First-principles data

low-density amorphous InGaZnO4 (5.53 g/cm³), In atom (bonded to 5 O at 2.11 to 2.15 Å), sample 6, generated by quenching, no defect introduced by r2SCAN with semicore states (remark: such values missed their lab check, which had only other elements; a learned potential made the glass) => ¹¹⁵In quadrupole coupling C_Q (eQV_zz/h) 216 MHz